First-principles data

* aqueous SiH2(GeH3)-OH + F⁻ reaction (Si–O cleavage, SiGe cluster model), 3 additional explicit H₂O, etchant at 1 mol L⁻¹, associative reaction path: DLPNO-CCSD(T)/CBS//B3LYP-D4 plus ωB97M-V/SMD solvation (remark: this method missed its lab check; the change with temperature is unreliable; rough, as its top isn't a saddle) lg(k/s⁻¹) per bond from Eyring theory at 80 °C and c(etchant) = 1 mol/L -1.1
* Hf(N(CH3)2)4(gas) + 4 SiH2I2(gas) → HfSi2(solid) + 2 SiI4(gas) + 4 CH3NCH2(gas) + 6 H2(gas): r2SCAN+rVV10//rev-vdW-DF2 (remark: this method missed its lab check, putting depositions too far uphill) reaction energy (electronic) 5.33 eV, reaction free energy ΔG(T = 200 °C, pi = 1 bar for each gas) 0.62 eV, reaction free energy ΔG(T = 300 °C, pi = 1 bar for each gas) -0.20 eV, reaction free energy ΔG(T = 400 °C, pi = 1 bar for each gas) -1.03 eV
* CCH2CCHCHCC on Ir(100): r2SCAN+rVV10//rev-vdW-DF2 (remark: the same calculation in rev-vdW-DF2 missed its lab check) E_f (vs. CH4(g), H2(g)) 6.54 eV
* InGaZnO4 with an amorphous structure, reaction Zn-O + HCl → Zn-Cl + H-O of one molecule with one Zn-O bond, for cleavage of one typical 1.95 Å bond between the Zn under attack (bound to 4 O) and the departing O (bound to 2 Zn and 2 In, at 93°, 93° and 127° to that bond): r2SCAN on r2SCAN+rVV10 geometries (remark: the same calculation in r2SCAN+rVV10 missed its lab check on reaction energies; a learned potential made the glass; other bonds change too; the search is unsure in glasses with a metal; the molecule falls apart with no barrier; the attacked bond doesn't fully break) reaction energy ΔE referenced to the isolated molecule and the bare glass, negative if favorable 1.52 eV
* tantalum nitride (TaN) (space group P-62m, #189), P bound to the Ta vacancy, energetically preferred Ta site, 3 N in the coordination shell of P: r2SCAN q_Bader(P) 1.43 e, QTAIM atomic basin volume of P 9.8 Å^3
* AlN(0001), with NH2 on three in four of the top Al atoms and NH3 on the rest, band of the Al-N stretch of NH3 bonded to Al (mixed with the motion of the slab's own bonds; wag of NH2 bonded to Al; 5 modes per cell), 1.0 nm² cell: r2SCAN+rVV10 (remark: the slab has an unscreened polarization field) harmonic wavenumber of the lowest mode in the band 578 cm-1, ω_harm (highest mode of the band) 586 cm-1
* gas-phase dissociative ionization e⁻ + MgCp(iPr) → MgCp⁺ + iPr + 2 e⁻: CCSD(T)//ωB97X-D3(BJ) (remark: not checked against measurements) reaction threshold energy from thermochemistry at 0 K 8.84 eV
* aqueous cleavage of the Si-C bond of SiF3-CH2SiH3 (a cluster model of SiC or SiCO) by OH⁻ with N(CH3)4⁺, reactants plus 3 explicit H2O, preformed etchant complex conc. 1 M, associative mechanism: ωB97M-V/C-PCM//B3LYP-D4 (remark: this method missed its lab check) largest free energy barrier at 25 °C measured from the reactants or any preceding minimum 135.8 kJ/mol, log10(k_Eyring/s⁻¹) per bond at 25 °C with 1 mol/L pre-associated etchant -11.0
* monoclinic hafnium oxide (space group P2_1/c, #14), Si_Hf-W_Hf associate, charge +1, spin 1/2, about C1 symmetry, nucleus: Hf with 7 O at 2.07 to 2.24 Å, 3.47 Å from the atom with the most spin: HSE06 (remark: hardly checked against measurements for such a metal; the isotropic part lacks core polarization) principal component of A(¹⁷⁷Hf) with the smallest absolute value 8.88 MHz, ¹⁷⁷Hf principal hyperfine coupling constant (middle by magnitude) 9.57 MHz, ¹⁷⁷Hf principal hyperfine coupling constant (largest in magnitude) 11.0 MHz
* zinc-blende ZnSe (space group F-43m), interstitial K, with the pure elements as reservoirs: rev-vdW-DF2 with HSE06 band edges (remark: a lower state may be missing; not checked against measurements) formation energy for EF in the middle of the band gap 1.17 eV, q minimizing the formation energy E_f(q) at EF = Eg/2 above the VBM 1 e
* amorphous indium gallium oxide with an atomic In:Ga ratio of 1:5, Ga atom (bonded to 4 O; 3.70 Å from the defect) at an O vacancy (charge +2; the missing O was bonded to 1 In and 2 Ga; nearest metals Ga at 2.1 Å, In at 2.3 Å, Ga at 3.1 Å, Ga at 3.5 Å and In at 3.6 Å): HSE06 on r2SCAN geometries (remark: such values missed their lab check; a learned potential made the glass) ⁷¹Ga C_Q 31.4 MHz
* α-cristobalite SiO2(101) with 4.9 single silanols per nm², reaction O-H* + Fe(acac)3 → O-Fe(acac)2* + Hacac (first ligand exchange), 1.63 nm² cell: HSE06-D3(BJ)//r2SCAN+rVV10 (remark: r2SCAN+rVV10 missed its lab check on barriers; a higher saddle may lie on the way; no saddle was found) barrier height referenced to the adsorbed state 0.62 eV, ΔE‡_overall, largest rise from any state to a subsequent one, desorption step included 0.62 eV
* theta-alumina, N_O-Si_Al associate, charge +1, spin 1/2, on the Al site with 4 O at a mean 1.77 Å and the O site with 3 Al at a mean 1.79 Å, about C1 symmetry, nucleus: O with 3 Al at 1.76 to 1.86 Å, 2.89 Å from the atom with the most spin: r2SCAN on HSE06 geometries (remark: in a test radical the isotropic part was over 25% off the all-electron value) a_iso(¹⁷O) -3.73 MHz, anisotropic ¹⁷O hyperfine coupling constant b (A∥ = a + 2b) -4.54 MHz
* the reaction Rh(EtCp)(chd)* → Rh(cyclo[CH2CHCHCHCHCH])(EtCp)* + H* on Rh(211) precovered with 7.9 O per nm², 1.78 nm² cell, chd: 1,3-cyclohexadiene: r2SCAN+rVV10//rev-vdW-DF2 (remark: the same calculation in rev-vdW-DF2 missed its lab check on clean surfaces' barriers; the layer rearranges into a higher form than its reference, and a lower one may exist; an adsorbate's ring lies on the surface, and has nearly left its metal; the slab's lower magnetic state isn't used) ETS − EIS, with the adsorbed reactant as initial state 1.11 eV
* V_As+2H defect near the interface of Al2O3 on In0.5Ga0.5As(001) with an As-terminated surface, at a depth of 1.1 Å in In0.5Ga0.5As, measured from interface 1 between its upper As-terminated (001) face and Al2O3: HISS (remark: one site in one model; the passivant doesn't stay bonded at the defect; its depth differs with its charge; not checked against measurements) energy required to remove 2 H as free atoms, with the charge staying at +3 3.63 eV, energy required to remove 2 H as free atoms, with the charge staying at +2 3.76 eV
* sinoite (disilicon dinitride oxide), Co_Si defect, charge -1, spin 2, about C1 symmetry, nucleus: Si with 1 O at 1.63 Å and 3 N at 1.68 to 1.74 Å, 2.96 Å from the atom with the most spin: HSE06 (remark: the isotropic part lacks core polarization) isotropic hyperfine constant a(²⁹Si) -1.15 MHz, ²⁹Si anisotropic hyperfine parameter b (with A∥ = a + 2b) -0.44 MHz
* splitting of Hf(NH2)Br* into HfBr* + NH2* on the mixed hafnium/nitrogen-terminated HfN(100) surface: harmonic transition-state theory on optB88-vdW//rev-vdW-DF2 (remark: the same calculation in rev-vdW-DF2 missed its lab check on barriers) log10 kf(200 °C) in s⁻¹ -3.4, log10 kf(300 °C) in s⁻¹ -0.6, log10 kf(400 °C) in s⁻¹ 1.4, log₁₀(k_−1/s⁻¹), reverse step, per site with θ = 1 for each reacting adsorbate, T = 300 °C 11.8
* gas-phase ligand exchange Ru(acac)2(CO)2 + Al(CH3)2Cl → Ru(acac)Cl(CO)2 + Al(acac)(CH3)2, acac: acetylacetonate: PW6B95-D3(BJ)//ωB97X-D3(BJ) (remark: not checked against measurements) enthalpy of the singlet transition state for step 2 of 2 relative to the separated reactants at 298 K -85.8 kJ/mol
* the reaction ZrBr4* → ZrBr3* + Br* on Al-terminated D023-ZrAl3(110): harmonic transition-state theory on rev-vdW-DF2 (remark: this method missed its lab check on barriers) log10 kf(200 °C) in s⁻¹ 4.7, log10 kf(300 °C) in s⁻¹ 6.1, log10 kf(400 °C) in s⁻¹ 7.2, log₁₀(k_−1/s⁻¹), reverse step, per site with θ = 1 for each reacting adsorbate, T = 300 °C 8.3, log10 of the reactive sticking coefficient at 300 °C 0.0
* a-InGaZnO (In:Ga:Zn = 2:3:1), Ga atom (bonded to 4 O; to 5 O without the defect; 3.16 Å from the defect) at an O vacancy with one H 2.9 Å away (charge -1; as H on metal; the missing O was bonded to 2 In and 2 Ga; the metals nearest to the vacant site are Zn at 0.9 Å, In at 2.2 Å, In at 2.4 Å, Ga at 2.6 Å and Zn at 3.4 Å): HSE06 on r2SCAN geometries (remark: such values missed their lab check; a learned potential made the glass; metals trap two of the electrons, and in HSE06 such forms are almost never as stable as charge +1; the sign means little, as η is near 1) ⁷¹Ga C_Q -10.8 MHz
* interstitial H in amorphous In-Ga-Mg oxide (In:Ga:Mg = 1:1:1), charge +1, as a hydroxyl whose O is bonded to Ga at 1.92 Å, In at 2.30 Å, In at 2.38 Å, with the next O 1.72 Å from H: r2SCAN (remark: a learned potential made the glass; this method's wavenumbers just missed their lab check) harmonic vibrational frequency of the O-H stretch 3087 cm-1, O-H bond length 0.999 Å, Bader atomic charge of H 0.63 e
* aqueous cleavage of the Si-C bond of SiF3-C2H5 (a cluster model of a low-k film, as made or after a plasma) by HF2⁻, 3 additional explicit H₂O, etchant at 1 mol L⁻¹, associative reaction path: r2SCAN-D4/SMD//B3LYP-D4 (remark: this method missed its lab check) ΔG(separated reactants → product complex) at 25 °C -104.0 kJ/mol
* HfSiO4 (space group I41/amd), vanadium (V, which isn't a vacancy) on Hf's site, in its lowest form at each charge: HSE06 (remark: the supercell may bias an open shell's anisotropy; not checked against measurements) minimum principal component of the elastic dipole tensor, charge state -2, Fermi level at the valence band maximum (positive for expansion) 5.9 eV, intermediate principal double-force moment of the defect (elastic dipole, positive = expansive), charge -2, Fermi level at the top of the valence band 7.0 eV, largest elastic dipole eigenvalue at charge -2, Fermi energy at the valence-band maximum (positive if the lattice expands) 13.9 eV
* gallium arsenide (GaAs), N_As-Se_As associate, charge 0, spin 1/2, about Cs symmetry, nucleus: Ga with 4 As at 2.45 to 2.47 Å, 7.61 Å from the atom with the most spin, mean of 2 alike: PBEsol on HSE06 geometries (remark: this charge is never the stable one; the cell is far too small for this state) net spin within the atom's Voronoi cell 0.015 electrons